Calculated properties

[TASK] F on N's site with added H near the interface of Al2O3 on GaN(0001), d = 6.2 Å into GaN, interface 1: Ga-polar GaN(0001)/Al2O3 (remark: one site in one model; shallow levels aren't counted): most stable defect charge state with the Fermi energy at the valence-band maximum of GaN = 3 e, lowest-energy charge state with the Fermi level at the GaN CBM = 1 e
[DFT (r2SCAN)] interstitial O near the interface of HfO2 on GaN(0001), 4.4 Å into the amorphous HfO2 from interface 2, the N face, (000-1), of GaN against HfO2, bonded to 3 Hf + 1 O at charge 0, bonded to 4 Hf at charge -2 (remark: one site in one model; shallow levels aren't counted; includes a wider rearrangement of the stack): most stable defect charge state with the Fermi energy at the valence-band maximum of GaN = 0.00 e, lowest-energy charge state with the Fermi level at the GaN CBM = -2 e
[DFT (r2SCAN)] N vacancy plus H close to the interface between Si3N4 and a polar face of GaN, amorphous Si3N4 on GaN(0001) (Ga face), interface no. 1, 1.5 Å from the interface into the Si3N4 (remark: one site in one model; shallow levels aren't counted; the passivant doesn't stay bonded at the defect; the defect moves or rebonds away from this site): most stable defect charge state with the Fermi energy at the valence-band maximum of GaN = 2 e, lowest-energy charge state with the Fermi level at the GaN CBM = 0.00 e
[DFT (r2SCAN)] substitutional C on the Ga site near the interface of SiO2 on the polar faces of GaN, d = 3.7 Å into GaN, interface 1: Ga-polar GaN(0001)/SiO2 (remark: one site in one model; shallow levels aren't counted): most stable defect charge state with the Fermi energy at the valence-band maximum of GaN = 1 e, lowest-energy charge state with the Fermi level at the GaN CBM = 0.00 e